According to DFT-r2SCAN, a N-on-O substitution (site 4 of 7) in Na2ZrGe2O7 in #2 (1 in every 14 substituted) has a total spin magnetic moment of the cell of 1 Bohr magnetons and a largest local spin magnetic moment μ_spin of 0.656 Bohr magnetons.
According to r2SCAN+rVV10, the (101) surface of Nb4CoAs in #124 (t_film = 3.9 Å) has a mean density of states in a window of roughly ±0.2 eV centred on EF of 0.857 states/eV per atom.
At the DFT-PBEsol level, MgZn3Pt6Si2 in #160 shows a highest Γ-point phonon frequency of the simulation cell of 507.4 1/cm.
At the optB88-vdW level, an Al-on-In substitution in PdZnIn4 in #123 (1 in every 16 substituted) shows a mean density of states in a window of roughly ±0.4 eV centred on EF of 0.334 states/eV per atom.
At the PET-MAD-S 1.6 (machine-learned potential) level, a neutral N-site vacancy (next to 3 Hf and 3 Zr) in HfZr3Sn2N2 in #156 (pure-element reservoirs, 32-atom supercell) shows a formation energy of 4.20 eV.
At the DFT-r2SCAN level, Hf5Fe4Ga in P4/mmm (remark: doubtful) shows a lowest ω_opt(Γ) (< 0 if imaginary) of 45.43 1/cm.
According to rev-vdW-DF2, a sheet of Hf3TiS4Se4 in Cm (1 layer) has a CBM depth below vacuum of 5.54 eV.
According to HSEsol, Ca2TiIr3 in #194 has a mean density of states in a window of roughly ±0.4 eV centred on EF of 0.510 states/eV per atom.
At the HISS level, a 2D form of Mo2SSe2Te (remark: doubtful) shows a CBM depth below vacuum of 4.13 eV.
According to r2SCAN0, Pb2GeTeSe2 in #12 (remark: doubtful: it includes the strain energy of another functional's geometry) has a mixing enthalpy with respect to Immm Pb2GeTe3 and Immm Pb2GeSe3 of 7.627 meV per atom.
According to DFT-HSE06, Cd substituting for Pd (next to 7 Au, 3 Cu and 2 Pd) in Pd2Au2Cu in C2/m (25% Cd) has a mean density of states in a window of roughly ±0.4 eV centred on EF of 0.262 states/eV per atom.
According to HSEsol, the (10-10) surface of ZrNiGe in #186 (t_film = 14.1 Å) has a mean density of states in a window of roughly ±0.2 eV centred on EF of 0.217 states/eV per atom.
According to DFT-HSE06, the (110) surface of TiAuCuIn in #216 (t_film = 9.0 Å) (remark: doubtful: it includes the strain energy of another functional's geometry) has a surface energy per unit area of 1.27 J m⁻².
At the DFT-r2SCAN level, the (10-10) surface of Zr6PdSe2 in P-62m (12.9 Å film) shows a surface energy per unit area of 1.27 J m⁻².
At the DFT (LDA) level, a Mo-on-Fe substitution in CaFeNiSi2 in #119 (1 in every 5 substituted) shows a mean density of states in a window of roughly ±0.4 eV centred on EF of 0.597 states/eV per atom.
At the OFR2 level, a neutral Mg antisite on the Pt site in MgPtAl5 in #123 (pure-element reservoirs, 28-atom supercell) (remark: doubtful: it includes the strain energy of another functional's geometry) shows a formation energy of 4.30 eV.